## NiSrH₆ in R-3m
MACE-MPA-0+D3(BJ) (machine-learned potential) results
VRH shear modulus G: 24.06 GPa
Young's modulus E in the Hill approximation: 61.51 GPa
c11: 94.32 GPa
c12: 31.86 GPa
c13: 27.37 GPa
c33: 63.47 GPa

## YCaO₄ (010) surface in Cm, 5.6 Å film
HSE06 results
density of states within about 0.2 eV of the Fermi energy: 0.584 states/eV per atom

## CuAg5ZnO8 in Immm
r2SCAN results
calculated density: 5.904 g cm⁻³
⟨d_NN⟩: 2.002 Å
lattice constant a: 6.598 Å
length of lattice vector b: 6.993 Å
length of lattice vector c: 9.707 Å
average distance from Cu to its 4 nearest neighbors: 1.863 Å

## Ga₂Cu₂Ni₂TiHf in P-4m2, neutral titanium monovacancy (VTi), 32-atom cell, from the pure elements
r2SCAN results
energy of formation: 0.3 eV